First-principles data

We ran DFT (r2SCAN) on half-Heusler RhSnTa (+4.5% biaxial strain in the (001) plane, other dimensions held) and found that its mean nearest-neighbor separation is 2.749 Å, its shortest bond length from Rh to its first coordination sphere is 2.749 Å and its longest Rh bond length in the first coordination shell is 2.749 Å.
When GePb4Te5 (space group Immm) (on the lattice of Pb4SnTe5) is calculated with hybrid DFT (HSE06), the mean nearest-neighbor separation is 3.192 Å and the average distance from the Ge site to its 6 nearest neighbors is 3.136 Å.